Computed values

| Crystal | Symmetry | Case | experiment | Functional | Remark | CBM effective mass [m0] |
|---|---|---|---|---|---|---|
| tetragonal Li2TaNbO6 | P4/m | - | - | BLYP+U | doubtful | 0.48 |
| cubic HfPtSi | F-43m | - | - | r2SCAN | - | 1.04 |
| rhombohedral CaAl2SnO6 | R32 | - | - | r2SCAN | - | 0.35 |
| monoclinic Sc3GaAl2N6 | Cm | - | - | r2SCAN | - | 0.29 |
| cubic perovskite silver tantalate | - | (001) plane strained biaxially by +4.5%, remaining dimensions unchanged | - | LDA | - | 0.32 |
| monoclinic nickel thiophosphate | C2/m | applied [100]–[010] shear of +4.5% | - | PBE+D3(BJ) | doubtful | 1.34 |
| orthorhombic LaTiNO2 | Pmma | at 10 GPa | - | LDA | - | 0.45 |
| monoclinic KLiNb2O6 | C2 | under biaxial strain of +1.6% in the (001) plane | - | rSCAN | doubtful | 3.74 |
| hexagonal CsCa4AsO3 | P-6m2 | - | - | PBE | - | 0.36 |
| InGa3SeS3 | P3m1 | - | - | PBE+D3(BJ) | - | 0.16 |
| orthorhombic lithium fluoroborate | Cmcm | - | - | PBEsol+U | doubtful: it relaxed to a cell whose proportions differ from the given one's by over 8% | 0.70 |
| HfZrGe2O8 | C2/m | - | - | PBE | - | 0.34 |
| triclinic CuH4CoO4 | P-1 | - | - | r2SCAN+rVV10 | doubtful | 2.00 |
| 21R-SiC | R3m | -0.8% biaxial strain in the (0001) plane | unstrained SiC (α, P63mc): electron mass = 0.6 m_e (averaged effective mass) | GFN1-xTB (tight binding) | - | 0.57 |
| monoclinic W3MoSe7Te | Cm | applied [001]–[010] shear of +1.12% | - | PBE | doubtful: the k-points may have missed a band edge, or a crossing of bands | 0.61 |
| KNaZn2F6 | Fm-3m | -3% uniaxial strain along [001] | - | PBE | - | 0.45 |
| orthorhombic SnGe2O6 | C222 | - | - | SCAN | - | 0.38 |
| orthorhombic GaB7N8 | Imm2 | at 1 GPa | - | GFN1-xTB (tight binding) | - | 0.82 |
| cubic lithium fluoride | Fm-3m | at 5 GPa | - | PBEsol | - | 0.94 |
| Bi4PO4Br | C2/m | - | - | PBEsol | doubtful: the gap is so narrow that the bands may be inverted | 0.14 |
| monoclinic SbTaBr8 | P2/m | - | - | r2SCAN | - | 0.52 |
| alpha-quartz SiO2 | P3121 | -2.4% biaxial strain in the (0001) plane | SiO2 (amorphous): electron mass = 0.5 m_e (film, tunnelling effective mass, thermally grown thin oxide, Fowler-Nordheim tunnelling) | r2SCAN | - | 0.49 |
| YScInN3 | I4mm | - | - | PBEsol | doubtful | 0.28 |
| monoclinic YSc3Al2N6 | C2 | under biaxial strain of +1% in the (001) plane | - | PBEsol | - | 0.31 |